ZnO, N interstitial, charge state +1, 2 unpaired electrons, free-carrier scattering neglected, defect concentration 1 × 10²⁰ cm⁻³, directionally averaged | HSE06 (partly with r²SCAN force constants) + T-matrix and Boltzmann transport (remark: the same calculation in r2SCAN missed its lab check on dopants that give free carriers; the defect's scattering is probably a little low; leaves out scattering by the defect's spin or reorientation; from a small supercell, whose images affect the defect strongly) | κ_lat(200 K) 62.8 W/m-K | κ_lat(400 K) 29.6 W/m-K | κ_lat(600 K) 18.9 W/m-K